Task: estimate the PBEsol on r2SCAN geometries result for solute La atoms in rhenium (P63/mmc) (remark: the same calculation in r2SCAN missed its lab check on differences between solutes; may not be converged with the cell's size; this route is in doubt).
Answer: equilibrium activation energy of diffusion by vacancies, from its most stable site 4.22 eV